Simulation summary

crystal, symmetry, theory, result
tetragonal BaNiN, P4_2/mmc, r2SCAN+rVV10, formation energy -0.56 eV per atom
cubic Hf2NiOs, Fm-3m, r2SCAN, density 15.16 g/cm³; energy above competing phases 63 meV/atom; cohesive energy 6.95 eV/atom; states at Fermi level 0.65 per eV per atom
tetragonal Ruddlesden-Popper Sr3Hf2O7, -, r2SCAN0, formation energy -3.54 eV per atom
Cu2MgTe2, P-3m1, r2SCAN, formation energy -0.36 eV per atom